Calculated properties

[GGA-PBEsol] Au3Ag2In [P-6m2, #187], under +1.5% shear between [11-20] and [0001] (remark: without LO-TO splitting): highest Γ-point phonon frequency = 168 cm-1